Simulation summary

Compound, System, Functional, Shortest adsorbate-to-substrate H–Mo bond distance [Å]
H(ads) on Mo(110) with an existing N(CH3)2 coverage of 2.7 nm⁻², slab cell with a surface area of 1.12 nm², rev-vdW-DF2, 1.93